According to DFT-HSE06, SbAs3N4O4 [P1] has a heat of formation of -0.13 eV/atom.
At the DFT-PBEsol level, Zr2Ni2GeSi [P4mm] shows an atomic volume of 15.1 A^3/atom.